Simulation summary

Task: estimate the harmonic transition-state theory on RPBE//rev-vdW-DF2 result for the dissociation of adsorbed SiHI$_3$ into adsorbed SiI$_3$ and H on the Ni/Si-terminated NiSi(111) surface (remark: further bonds break past the saddle).
Answer: log10(k$_{rev}$/s⁻¹) at 300 °C, per site at unit coverages -0.3 and log₁₀ of the surface reaction probability per collision from the gas phase at 300 °C -8.6

Q: What does transition-state theory on rev-vdW-DF2//r²SCAN+rVV10 give for the reaction Ru(chd)(CO)3 → Ru(chd)(CO)2* + CO (Ru(chd)(CO)3 = tricarbonyl(1,3-cyclohexadiene)ruthenium) at a full inhibitor layer of bis(dimethylamino)dimethylsilane (bound by SiMe2(NMe2)2 + H* → SiC4H12N* + C2H7N; 0.7 per nm²) on methylated a-SiO$_2$ representing SiOCH, with surface densities of 2.8 nm⁻² for Si-CH$_3$ and 1.4 nm⁻² for OH (1.45 nm² cell, gas at 10 Pa) (remark: not checked against measurements; a spectator ligand has slipped on or left its metal; from a constrained structure, not a true saddle; one patch of a glass that a learned potential made; the constraint may raise the top; the slab may have a lower form; the true top may be higher; with estimated vibrations)?
A: The log10 of the site-normalized net reaction rate in s⁻¹ at 150 °C, with competing channels neglected is -25.2, the log10 of the site-normalized net reaction rate in s⁻¹ at 250 °C, with competing channels neglected is -20.6 and the log10 of the site-normalized net reaction rate in s⁻¹ at 350 °C, with competing channels neglected is -17.5.

Task: estimate the r²SCAN+rVV10 result for the reaction Si-O + H2 → Si-H + H-O of one molecule with one Si-O bond in SiO$_2$ glass with six Si atoms per OH group (represented by Si$_{36}$O$_{75}$H$_6$) (at one 1.64 Å bond picked for a low transition state, with the attacked Si bonded to 4 O, and the leaving O to 2 Si at an angle of 120° to the bond) (remark: this method missed its lab check on reaction energies; the glass is a bond-switching model).
Answer: Gibbs free energy of reaction at 25 °C with each gas at 1 bar 1.29 eV, Gibbs free energy of reaction at 400 °C with each gas at 1 bar 1.73 eV and Gibbs free energy of reaction at 900 °C with each gas at 1 bar 2.33 eV

Task: estimate the RPBE on r²SCAN+rVV10 geometries result for one W atom on free-standing graphene with a Stone-Wales defect (remark: not checked against measurements).
Answer: penetration barrier through the sheet from the landing site 3.06 eV

Task: estimate the LAK on r²SCAN geometries result for an O atom (bonded to 4 In; 3.58 Å from the defect) at an O vacancy holding one H (charge +1; as H on metal; the missing O was bonded to 2 In and 2 Zn; nearest metals Zn at 2.0 Å, In at 2.1 Å, In at 2.4 Å, Zn at 2.6 Å and Zn at 3.1 Å) in a-InGaZnO (In:Ga:Zn = 3:1:1) (remark: such values missed their lab check; a learned potential made the glass).
Answer: ¹⁷O C_Q 1.69 MHz

Q: What does scalar-relativistic PBE0 give for an isolated Se⁰–Pb⁰ atom pair (lowest electronic state found, relative to the separate atoms) (remark: not checked against measurements; lacks spin-orbit coupling, which matters here)?
A: The pair potential V(r) at r = 1.8 Å is 3.407 eV, the pair potential V(r) at r = 2 Å is -1.791 eV and the pair potential V(r) at r = 2.2 Å is -3.818 eV.

Task: estimate the harmonic transition-state theory on rev-vdW-DF2 result for the reaction Al(CH3CH(CH2)CH3)2(EtCp)* → Al(CH3CH(CH2)CH3)(EtCp)* + CH3CH(CH2)CH3* on Al/Co-terminated CoAl(110) (remark: this method missed its lab check on barriers; the program warned about an electronic state).
Answer: log₁₀ of the forward rate constant k$_f$ (s⁻¹) at 200 °C 9.7, log₁₀ of the forward rate constant k$_f$ (s⁻¹) at 300 °C 10.2, log₁₀ of the forward rate constant k$_f$ (s⁻¹) at 400 °C 10.5, log10(k$_{rev}$/s⁻¹) at 300 °C, per site at unit coverages 4.6 and log₁₀ of the surface reaction probability per collision from the gas phase at 300 °C 0.0

Task: estimate the harmonic transition-state theory on optB88-vdW//rev-vdW-DF2 result for the reaction SiCl2N(CH3)2* → N(CH3)2* + SiCl2* on Si/Ti-terminated C54-TiSi2(131) (axes a < b < c) (remark: the same calculation in rev-vdW-DF2 missed its lab check on barriers).
Answer: log₁₀ of the forward rate constant k$_f$ (s⁻¹) at 200 °C 3.4, log₁₀ of the forward rate constant k$_f$ (s⁻¹) at 300 °C 5.1, log₁₀ of the forward rate constant k$_f$ (s⁻¹) at 400 °C 6.3 and log10(k$_{rev}$/s⁻¹) at 300 °C, per site at unit coverages -0.8